Crystal	Space group	System	Method	Average transverse strain [%]
tetragonal Sn3Ge2C	I-4m2	+2% uniaxial deformation along [001]	r2SCAN meta-GGA	-0.581
trigonal Sn3S2Se4	P3m1	-1% uniaxial deformation along [0001]	r²SCAN+D3(BJ)	0.079
tetragonal ZrMoN	P4/nmm	+1% uniaxial deformation along [110]	r2SCAN meta-GGA	-0.227
InAl2NP2	I-4m2	-3% uniaxial strain along [001]	r2SCAN meta-GGA	0.946